According to PET-OMat-S (machine-learned potential), Li2Ba2PSb [P-6m2] has a lowest optical phonon at the zone centre (negative if imaginary) of 58.69 cm⁻¹. According to SevenNet-l3i5 (machine-learned potential), Ga2WHf2 [P4/mbm] has a lowest optical phonon at the zone centre (negative if imaginary) of 60.61 cm⁻¹. According to PET-OMat-S (machine-learned potential), BaMgS2 [Pmmn] has a lowest optical phonon at the zone centre (negative if imaginary) of 55.30 cm⁻¹. According to PET-OMat-S (machine-learned potential), RhCoP [P4/nmm] has a lowest optical phonon at the zone centre (negative if imaginary) of 110.2 cm⁻¹. At the DFT (PBEsol) level, Pt2AuZn7 [P3m1] shows a lowest optical phonon at the zone centre (negative if imaginary) of 25.33 cm⁻¹. At the MACE-MPA-0+D3(BJ) (machine-learned potential) level, Al2NP [Cm] shows a lowest optical phonon at the zone centre (negative if imaginary) of 130.1 cm⁻¹. At the DFT (PBEsol) level, Al5P2As2Sb [Cm] shows a lowest optical phonon at the zone centre (negative if imaginary) of 62.94 cm⁻¹. At the MACE-MPA-0 (machine-learned potential) level, Ta2Co6B [Fm-3m] shows a lowest optical phonon at the zone centre (negative if imaginary) of 80.62 cm⁻¹.